Calculated properties

monoclinic SnTi4 (space group P2_1/m), temperature: 300 by Boltzmann equation in PET-OMat, on a structure that the potential relaxed and DFT didn't (remark: without scattering by electrons or spins; metallic, and in good metals electrons carry most of the heat; the lattice part leaves out scattering by electrons, so may be too high) => average κ_L at 300 K (MLIP, BTE) 4.18 W/mK, κ_L along the highest-κ_L direction (BTE, MLIP, 300 K) 4.73 W/mK, lattice thermal conductivity along the least conductive direction at 300 K (BTE, machine-learned potential) 3.71 W/mK, lattice thermal conductivity anisotropy ratio κ_max/κ_min at 300 K (BTE, machine-learned potential) 1.28, Tr(κ_L)/3 of the isotope-pure crystal at 300 K from the phonon Boltzmann equation with an ML interatomic potential 4.25 W/mK, lattice thermal conductivity κ_a at 300 K (Boltzmann transport, ML potential) 3.72 W/mK